Calculated properties

## Pt2CuIn4 (R-3m)
r2SCAN results
resistivity times mean free path along worst axis: 13.0 ×10⁻¹⁶ Ω m²

## KZn2AcF8 (I-4)
r2SCAN results
energy above hull: 74 meV/atom
cohesive energy: 4.48 eV/atom
density: 4.88 g/cm³
formation energy with spin-orbit coupling: -3.279 eV/atom